crystal & space group & theory & reflectance (450 nm) [%] & reflectance (550 nm) [%] & reflectance (633 nm) [%] & reflectance (650 nm) [%] \\
\hline
BaCaGaIr & R3m, no. 160 & r2SCAN+rVV10 & 54 & 42 & 48 & 48 \\
MnTa5 & P4/mmm, no. 123 & DFT (r2SCAN) & 53 & 55 & 57 & 57 \\
Ag4LaY3 & P4/mmm, no. 123 & DFT (r2SCAN) & 44 & 39 & 54 & 56 \\
N4PtSr8 & R-3m, no. 166 & r2SCAN+rVV10 & 28 & 25 & 27 & 27 \\
Au5Zn7 & C2/m, no. 12 & DFT (r2SCAN) & 68 & 71 & 78 & 78 \\
Ba2PdSi3 & Fmmm, no. 69 & DFT (r2SCAN) & 37 & 30 & 34 & 35 \\
Ag3Mg4Zn2 & C2/m, no. 12 & DFT (r2SCAN) & 79 & 79 & 77 & 77 \\
La2Rh3 & Fdd2, no. 43 & DFT (r2SCAN) & 56 & 57 & 57 & 58 \\
Ga2MgSc4Zn & R-3m, no. 166 & DFT (r2SCAN) & 55 & 54 & 56 & 56 \\
Se3Y4Zn & Pm-3m, no. 221 & DFT (r2SCAN) & 31 & 26 & 38 & 40 \\
Ga3Hf & Pm-3m, no. 221 & DFT (r2SCAN) & 62 & 56 & 65 & 67 \\
Ba2Bi2Pt & C2/m, no. 12 & r2SCAN+rVV10 & 37 & 35 & 36 & 35 \\
Au3Ge4PtSr2 & P-4m2, no. 115 & DFT (r2SCAN) & 46 & 52 & 57 & 59 \\
Au2Cu3Pt & Cmmm, no. 65 & DFT (r2SCAN) & 55 & 63 & 68 & 69 \\
Mg4Pt7Si6 & Im-3m, no. 229 & DFT (r2SCAN) & 53 & 52 & 55 & 56 \\
Ga2Pd & Fm-3m, no. 225 & DFT (r2SCAN) & 48 & 64 & 79 & 81 \\
Cu4Sb3SnSr2 & P-4m2, no. 115 & DFT (r2SCAN) & 46 & 39 & 33 & 33 \\
La2Ir4CuSn3 & P-4m2 & DFT (r2SCAN) & 50 & 49 & 54 & 56 \\
NbPd2Pt & I4/mmm & DFT (r2SCAN) & 64 & 57 & 55 & 56 \\
Al19AuLa5 & I4mm, no. 107 & DFT (r2SCAN) & 62 & 58 & 60 & 60 \\
MoTa & P2_1/m, no. 11 & DFT (r2SCAN) & 55 & 56 & 58 & 59 \\
Ga4IrPt & I4_1/amd, no. 141 & DFT (r2SCAN) & 40 & 65 & 81 & 82 \\
LaCuGa & C2/m & DFT (r2SCAN) & 55 & 54 & 53 & 52 \\
B2Ir3La & P6/mmm, no. 191 & DFT (r2SCAN) & 44 & 53 & 54 & 54 \\